rev-vdW-DF2 run on elementary step CH3CH(CH3)NC(CH3)(O)NCH(CH3)CH3* + * → CH3CH(CH3)NC(CH3)O* + CH3CH(CH3)N* on Cu(111) finished: N–C distance in the transition state, breaking bond = 1.91 angstrom, abs(ν_imag) at the TS, rigid slab = 363 1/cm, net QTAIM charge on the adsorbate in the transition state = -1.21 e, E_ZPE(TS) − E_ZPE(IS) = -0.03 eV